Calculations on PbSn2ZnSe4 (Cm) with r2SCAN meta-GGA yield a volume of 29 Å³ per atom.